Simulation summary

## TiCo (Pnma, orthorhombic), (010) surface, 6.1 Å thick layer
DFT-r2SCAN results
work function: 4.4 eV